Calculated properties

At the r2SCAN with semicore states level, an O atom (bonded to 2 In and 1 Ga at 1.83 to 2.26 Å) in amorphous multicomponent oxide with In, Ga and Zn cations in a mole ratio of 3:1:1 (defect-free, melt-quenched sample 6) (remark: such values missed their lab check; a learned potential made the glass; the sign means little, as η is near 1) shows a C_Q (e²qQ/h) of ¹⁷O of 4.58 MHz. At the DFT (r2SCAN) level, an O atom (bonded to 3 In and 1 Zn; 2.40 Å from the defect) at interstitial H (charge +1; as a hydroxyl; nearest metals Zn at 2.3 Å, Zn at 2.3 Å, In at 2.5 Å, In at 2.6 Å and In at 2.7 Å) in a-In-Zn-O (cation ratio In:Zn = 5:1) (remark: such values missed their lab check; a learned potential made the glass) shows a C_Q (e²qQ/h) of ¹⁷O of 1.05 MHz and an asymmetry parameter η of the electric field gradient tensor of 0.88. At the r2SCAN with semicore states level, an O atom (bonded to 1 In and 2 Ga at 1.83 to 2.11 Å) in amorphous In-Ga-Zn oxide (In:Ga:Zn = 3:2:1) (defect-free, quenched sample 5) (remark: such values missed their lab check; a learned potential made the glass) shows a C_Q (e²qQ/h) of ¹⁷O of 4.85 MHz. According to LAK on r2SCAN geometries, an O atom (bonded to 4 In at 2.08 to 2.33 Å) in a-In-Ga-O (cation ratio In:Ga = 2:1) (defect-free, melt-quenched sample 8) (remark: such values missed their lab check; a learned potential made the glass) has a C_Q (e²qQ/h) of ¹⁷O of 2.82 MHz.